BEEF-vdW on rescaled rev-vdW-DF2 geometries run on In_Rh defect 3.7 Å below the Rh(100) surface (remark: the same calculation in rev-vdW-DF2 missed its lab check on pure metals) finished: substitution energy (In taken from gaseous InH3 minus 3/2 H2, Rh returned to solid Rh) = -2.25 eV
r2SCAN+rVV10 run on amorphous SiO2 film surface with an areal OH density of 4.1/nm², reaction tBuCOOH → O2CtBu* + H* (by O-H scission, opening one of the surface's Si-O bonds; tBuCOOH = pivalic acid), slab cell with a surface area of 1.45 nm² (remark: this method missed its lab check on barriers; one patch of a glass that a learned potential made; the slab has a lower form) finished: activation barrier (from the adsorbed state) = 1.24 eV, transition-state energy (relative to the separated reactants) = -0.08 eV
r2SCAN-D4//ωB97X-D3(BJ) run on dissociation of an isolated CHF2CHF molecule into CHF2CF and H⁻ upon capture of a free electron, parent molecule: 1,2,2-trifluoroethyl radical (remark: not checked against measurements) finished: thermochemical threshold energy at 0 K = 3.68 eV
DFT (LDA) run on antipolar Pbca-Hf0.5Zr0.5O2 with 6.25% of the host cations replaced by titanium, 0 GPa, Hf15Zr15Ti2O64 quasirandom supercell, single configuration (remark: not checked against measurements) finished: energy relative to the polar Pca21 phase = -14.1 meV per formula unit
CCSD(T)//ωB97X-D3(BJ) run on gas-phase dissociation TiF(NMe2) → TiF + NMe2 (remark: not checked against measurements) finished: bond dissociation energy at 0 K = 3.79 eV
r2SCAN+rVV10 run on GaN(10-10), with one OH on each top Ga and one H on each top N, band of the N-H stretch of weakly hydrogen-bonded NH bonded to three Ga (6 modes per cell), 1.0 nm² cell (remark: rough for a hydrogen-bonded group) finished: anharmonic wavenumber (Morse estimate) = 3178 cm-1
HSE06 ΔSCF on r2SCAN geometries run on a-In-Zn-O (cation ratio In:Zn = 1:1), O atom (neighbours In at 2.05 Å (which has 5 O), In at 2.09 Å (5 O), In at 2.18 Å (6 O); 2.54 Å from the defect) at an O vacancy (charge 0; the missing O was bonded to 4 In; nearest metals In at 1.9 Å, In at 2.1 Å, In at 2.2 Å, In at 2.4 Å and Zn at 3.5 Å) (remark: not checked against measurements; a learned potential made the glass; it may ionize in a larger cell) finished: core-level O 1s binding-energy shift (relative to its element's mean in the defect-free film) = -0.15 eV
DFT-HSE06 run on diamond cubic silicon, defect pair of substitutional C and substitutional Au, charge 0, spin 1/2, about Cs symmetry, nucleus: Si with 3 Si at 2.34 to 2.40 Å and 1 Au at 2.47 Å, 3.75 Å from the atom with the most spin, mean of 2 alike finished: net spin on the atom (in its Voronoi cell) = 0.062 electrons, net s spin on the atom (in its PAW sphere) = 0.004 electrons, net p spin on the atom (in its PAW sphere) = 0.019 electrons, net d spin on the atom (in its PAW sphere) = 0.002 electrons
PBE0-D3(BJ)/SMD//B3LYP-D4 with no outer waters run on formation of [Fe(CN)3(H2O)3]⁻ from [Fe(CN)2(H2O)4] and CN⁻ in aqueous solution with release of H2O, ligand, in any protonation state: cyanide (remark: the same calculation in ωB97M-V/SMD missed its lab check; the method's mean absolute error on like measurements is 8.8 log units; a species may have a lower form) finished: log10 of the binding constant at 25 °C = 6.9
LAK + Boltzmann transport run on P-3m1 Pt2Al3(01-12) with one adsorbed F atom per cell, periodic surface cell of 151 Å² (remark: the same calculation in r2SCAN missed its lab check on pure metals) finished: diffuseness 1 - p of electron scattering (share of drift momentum lost, 0 if specular) = 0.552, added resistivity times thickness per surface of a thick film (averaged over current directions) = 16.10 μΩ cm nm, added resistivity times thickness per surface of a thick film (current along [2-1-10]) = 3.93 μΩ cm nm, added resistivity times thickness per surface of a thick film (current along [01-1-1]) = 28.36 μΩ cm nm, diffuse-scattering cross-section per defect = 4.3 Å², rise in resistivity times thickness over the clean surface's, scaled to one defect per nm² = 1.24 μΩ cm nm
LDA on r2SCAN+rVV10 geometries run on short-circuited Al/o-Hf0.5Zr0.5O2/Al heterostructure (polar Pca2_1 phase, all layers (111)-oriented), tFE = 6 cation layers, ordered alloy, Al (FCC) strained to match the FE, single domain, abrupt metal/FE interfaces, P = 0 for cubic fluorite (remark: the same calculation in HSE06 missed its lab check) finished: electron barrier (interface that the polarization points away from) = 0.73 eV, electron barrier (interface that the polarization points toward) = 0.82 eV, hole barrier (interface that the polarization points away from) = 3.24 eV, hole barrier (interface that the polarization points toward) = 3.14 eV
BEEF-vdW on rev-vdW-DF2 geometries run on bare Ag(111), ordered monolayer of the thiol C10H5F17S (R-SH → RS* + ½ H2, R = 1H,1H,2H,2H-perfluorodecyl), 2.32 molecules per nm², 1 per cell (remark: not checked against measurements; without the metal adatoms that real thiolates bind) finished: reaction energy per molecule (from the uncoated surface and the gas, negative if favourable) = -1.18 eV